DFT results

We ran r2SCAN+rVV10 on the reaction N-SiH2(NEt2)* + N2H4 → N-SiH2(NHNH2)* + HNEt2 (co-reactant's ligand exchange; following N-H* + SiH2(NEt2)2 → N-SiH2(NEt2)* + HNEt2; the grafted Si is bonded to one NH of the surface) on β-Si3N4(0001) (NH2: 6.0/nm², NH: 6.0/nm²) (simulation cell of area 1.50 nm²) and found that its d(Si–N) of the new bond in the product is 1.73 Å.